Formula	Space group	System	observed	Functional	Remark	Static dielectric constant
Ga5AlP6	Pmm2, orthorhombic	-	-	r²SCAN	-	11.1
CsKNaH2F	I4mm	-	-	r²SCAN	-	10.1
Mg3CdZn2Se6	P1, triclinic	-	-	r²SCAN	-	8.1
SrBi2O6	P-31m, trigonal	pressure: 9 GPa	-	r²SCAN	-	10.9
LiTaRuPb	F-43m, cubic	-	-	PBEsol	-	42.3
TlO3Cl	R3m, rhombohedral	-	-	PBEsol	-	15.9
MgAl4As4Se	R3m	-	-	PBEsol	-	10.9
ZnTe	F-43m, cubic	+1.5% [001]/[110] shear strain	unstrained ZnTe (cubic, F-43m): static permittivity 10.4 (300 K)	PBEsol	doubtful	11.5
RbCa2Cl5	Immm, orthorhombic	pressure: 1.5 GPa	-	r²SCAN	-	7.0
Na3AgI3Br	Pm-3m, cubic	-	-	r²SCAN	-	14.3
Ag3NbS4	P-43m, cubic	-	-	PBEsol	-	5.7
Na2ScBiS4	P2/m, monoclinic	-	-	r²SCAN	-	21.6
ordered Ga0.5Al0.5P	C2/m, monoclinic	pressure: 2 GPa	-	r²SCAN+D3(BJ)	doubtful	11.3
CdZn3SeTe3	Pmm2, orthorhombic	-	-	r²SCAN	-	10.5
CaMgO2	Pmmn, orthorhombic	-	-	r²SCAN	-	27.0
Be2Cd2STe3	P-4m2, tetragonal	-	-	r²SCAN	-	21.4
CsAcOSe	R3m	-	-	r²SCAN	-	12.7
BaSI	Immm, orthorhombic	-	-	PBEsol	-	7.4
wurtzite-derived ZnSiN2	-	+0.5% biaxial strain parallel to (001)	-	r²SCAN	-	9.5
Cu2ZnCl4	I-42m, tetragonal	-	-	PBEsol	-	6.2
MgGeTeO6	P312, trigonal	-	-	r²SCAN	-	9.6
ZnSiP2	Pna2_1, orthorhombic	-	ZnSiP2 (I-42d): static permittivity 11.2	PBEsol	-	12.4
K2CdGeS4	I-4, tetragonal	fixed K2CdGeSe4 cell	-	r²SCAN	-	18.5
Mg6SeS5	P-62m	-	-	PBEsol	-	14.1